r2SCAN-D4//ωB97X-D3(BJ) run on the gas-phase dissociative ionization e⁻ + SiClBr2 → SiBr2 + Cl⁺ + 2 e⁻ (remark: not checked against measurements) finished: thermodynamic energy threshold E_thr at 0 K = 16.16 eV
B2GP-PLYP-D3(BJ)//ωB97X-D3(BJ) run on reaction SFCl(g) + e⁻ → SF(g) + Cl⁻(g) (remark: not checked against measurements) finished: thermodynamic energy threshold E_thr at 0 K = -0.84 eV
r2SCAN-D4//ωB97X-D3(BJ) run on gas-phase dissociative ionization e⁻ + SiH3(StBu) → SiH2(StBu) + H⁺ + 2 e⁻ (remark: not checked against measurements) finished: thermodynamic energy threshold E_thr at 0 K = 17.17 eV
ωB97M-V//ωB97X-D3(BJ) run on the gas-phase dissociative electron attachment e⁻ + iPrCp → C5H4 (SMILES [C]1C=CC=C1) + iPr⁻, parent molecule: isopropylcyclopentadienyl radical (remark: not checked against measurements) finished: thermodynamic energy threshold E_thr at 0 K = 4.65 eV
r2SCAN-D4//ωB97X-D3(BJ) run on the gas-phase dissociative ionization e⁻ + RhBr(CO)3 → Rh(CO)3 + Br⁺ + 2 e⁻ (remark: not checked against measurements) finished: thermodynamic energy threshold E_thr at 0 K = 15.03 eV
r2SCAN-D4//ωB97X-D3(BJ) run on ReO₂⁺ + O + 2e⁻ channel in electron ionization of gaseous ReO₃ (remark: not checked against measurements; a ground state's spin is unsure) finished: thermodynamic energy threshold E_thr at 0 K = 15.99 eV
ωB97M-V//ωB97X-D3(BJ) run on gas-phase dissociative ionization e⁻ + InMe2(SiH3) → InMe2 + SiH3⁺ + 2 e⁻ (remark: not checked against measurements) finished: thermodynamic energy threshold E_thr at 0 K = 10.68 eV
r2SCAN-D4//ωB97X-D3(BJ) run on gas-phase dissociative electron attachment e⁻ + Ta(NtBu)(NMe2)2 → Ta(NMe2)2⁻ + NtBu (remark: not checked against measurements) finished: thermodynamic energy threshold E_thr at 0 K = 5.85 eV